Simulation summary

DFT (r2SCAN) gives the (110) surface of Al<sub>4</sub>Cu<sub>5</sub> [#139] (5.6 Å thick film) (remark: doubtful) a density of states within about 0.2 eV of the Fermi level of 0.337 states/eV per atom.
hybrid DFT (HSE06) predicts that the (10-10) surface of Ag<sub>2</sub>PtMg<sub>6</sub> [#164] (8.1 Å thick film) (remark: doubtful: the cells may differ in a second way, such as a distortion that only some of them made, so their differences needn't come from the stated change) has a density of states within about 0.2 eV of the Fermi level of 0.362 states/eV per atom.